Q: What does r2SCAN+rVV10 give for an O atom (bonded to 3 W of the surface) of the adsorbed product of the step MoO2Cl2 → MoOCl2* + O* on clean W(110) surface (surface coverage 0.88 nm⁻²) (remark: the product may have lower forms)?
A: The length of the shortest bond from oxygen to surface tungsten is 2.01 Å, the O-W bond length to surface (max) is 2.10 Å and the height above the topmost non-hydrogen atom of the adsorbate-free surface is 1.2 Å.

Q: What does r2SCAN+rVV10 give for a surface O atom (bonded to 2 W; 1.8 Å below the surface's top heavy atom; one of 8 alike) of bare monoclinic-phase WO3 (001) substrate?
A: The d_min(O–W) is 1.87 Å and the longest O–W bond length is 1.94 Å.